AlGa3NP3 [Pmm2], In substituting for Al (InAl), 1-in-4 replacement
functional: MACE-MPA-0 (machine-learned potential)
energy of substitution: 1.26 eV

MoSe3TeW [P-3m1], I substituting for Te (ITe), 1-in-8 replacement
functional: PET-OMat-S+D3(BJ) (machine-learned potential)
energy of substitution: 0.65 eV

A15 AuV3, Pd substituting for Au (Pd_Au), 1-in-8 replacement
functional: r2SCAN+D3(BJ)-ATM
energy of substitution: -0.74 eV

orthorhombic perovskite CaO3V, Au substituting for vanadium (Au_V), 1-in-8 replacement
functional: GGA-PBEsol
energy of substitution: 7.56 eV

L12 Ni3Si, Rh substituting for Si (RhSi), 1-in-8 replacement
functional: HSE
remark: doubtful: it includes the strain energy of another functional's geometry
energy of substitution: 3.34 eV

Cu2HgSiS4 [Pmn21], Mn substituting for Hg, 1 in 4
functional: MACE-MPA-0 (machine-learned potential)
energy of substitution: -0.97 eV

LaPd9Y2 [P4/mmm], Sc substituting for Y (ScY), 1-in-4 replacement
functional: r²SCAN
energy of substitution: 0.17 eV

Hf2SSe3 [P2/m], P substituting for S (PS), 1-in-4 replacement
functional: HSE06+D3(BJ)
energy of substitution: 2.92 eV

perovskite GeO3Zn [Pnma], Ag substituting for Ge (AgGe), 1-in-8 replacement
functional: r2SCAN+D3(BJ)
remark: doubtful: it includes the strain energy of another functional's geometry
energy of substitution: 6.85 eV

Co7FeNi4 [Cm], Mn substituting for Ni (MnNi) (next to 3 Co, 2 Fe and 7 Ni), 1-in-12 replacement
functional: r²SCAN
energy of substitution: -0.02 eV

HgS2Zn [P-4m2], Ga substituting for Hg (GaHg), 1-in-8 replacement
functional: r²SCAN
energy of substitution: -0.34 eV

Ca3F2Sn [Cmcm], Na substituting for Ca (NaCa) (4-fold site), 1-in-12 replacement
functional: GGA-PBEsol
energy of substitution: 1.37 eV